Task: estimate the r2SCAN+SOC result for a neutral Hf-on-Ta antisite defect (Hf_Ta) in hafnium tantalum boride HfTaB4 (P6/mmm) (simulation box of 54 atoms).
Answer: DOS within ~0.4 eV of EF 0.205 states/eV per atom

Q: What does LDA give for the rhodium aluminum germanide RhAl4Ge (I41/amd)?
A: The DOS within ~0.4 eV of EF is 0.271 states/eV per atom.

Q: What does r2SCAN give for a neutral Fe-on-vanadium antisite defect (Fe_V) (site 1 of 2) in intermetallic V2FeGa (Ama2) (simulation box of 32 atoms)?
A: The DOS within ~0.4 eV of EF is 0.725 states/eV per atom.

Q: What does PBEsol give for a neutral Mo-site vacancy (V_Mo) (site 4 of 4) in tantalum tungsten molybdenum phosphide TaWMo4P6 (P1) (simulation box of 36 atoms)?
A: The DOS within ~0.4 eV of EF is 0.398 states/eV per atom.

Q: What does PBEsol give for As substituting for P (next to 3 Ir and 6 Mg) in MgIrP (P-62m) (11.1% As)?
A: The DOS within ~0.4 eV of EF is 0.270 states/eV per atom.

Q: What does PBEsol give for Sb substituting for Sn in Mg6Ag5Sn (Immm) (1 in 4)?
A: The DOS within ~0.4 eV of EF is 0.277 states/eV per atom.

Q: What does HISS give for a neutral H interstitial (H_i) in intermetallic La6Ir2PtNi (R3) (simulation box of 30 atoms)?
A: The DOS within ~0.4 eV of EF is 0.578 states/eV per atom.

Q: What does PBEsol give for a neutral Zr-site vacancy (V_Zr) in ordered ZrW0.5Mo1.5 (R-3m) (simulation box of 24 atoms)?
A: The DOS within ~0.4 eV of EF is 0.823 states/eV per atom.

Q: What does HSE12s give for Zr3Nb2CN4 (Cm)?
A: The DOS within ~0.4 eV of EF is 0.298 states/eV per atom.

Q: What does HSE06 give for intermetallic Mg4Ag4Zn7Ga (C2/m) (short dopant–dopant distance)?
A: The DOS within ~0.4 eV of EF is 0.249 states/eV per atom.

Q: What does v2-sregTM give for ordered Mg0.5Zn0.5Pd (I4/mmm)?
A: The DOS within ~0.4 eV of EF is 0.264 states/eV per atom.

Q: What does HSE06 give for Pb replacing Sb (Pb_Sb) in platinum palladium antimonide Pt4Pd3Sb (C2/m) (1 in every 4 substituted) (remark: doubtful: the k-mesh, or the interpolation on it, may be too coarse)?
A: The DOS within ~0.4 eV of EF is 0.698 states/eV per atom.

Q: What does HSE06 give for a neutral Pt-site vacancy (V_Pt) (5-fold site) in intermetallic Ca2Pt3PdAl4 (P-4m2) (simulation box of 30 atoms)?
A: The DOS within ~0.4 eV of EF is 0.390 states/eV per atom.

Task: estimate the PBEsol result for Zr5C3Sn2 (C2/m).
Answer: DOS within ~0.4 eV of EF 0.297 states/eV per atom

Task: estimate the r2SCAN result for a neutral In-site vacancy (V_In) in intermetallic MgInAl (I4mm) (simulation box of 27 atoms).
Answer: DOS within ~0.4 eV of EF 0.421 states/eV per atom

Q: What does PBEsol give for intermetallic Sc2CrCo3 (C2/m)?
A: The DOS within ~0.4 eV of EF is 0.847 states/eV per atom, the spin polarization near EF is 58.57 % and the largest atomic spin magnetic moment is 2.021 μB.